First-principles data

Q: What does transition-state theory on r²SCAN+rVV10 give for the reaction C2H5O* → C2H5* + O* at a full inhibitor layer of ethanol (bound by EtOH → C2H5O* + ½ H2; 4.7 per nm²) on clean Cu(111) (simulation cell cross-section 1.48 nm²) (remark: this method missed its lab check on layers' densities and losses; with estimated vibrations)?
A: The log10 A$_{fwd}$ (pre-exponential in s⁻¹, T = 250 °C) is 13.8 and the 250 °C rate constant in the forward direction, as log10(k/s⁻¹) is -2.8.